[GGA-PBEsol] Ca2Pd6Ge3 (calcium palladium germanide) in P-62m, (10-10)-oriented surface, 12.6-Å-thick slab: γ_surf = 1.06 J m-2